Calculated properties

- Zr2Co4MgZn (space group Amm2): DFT-HSE06 computed band gap 0.0 eV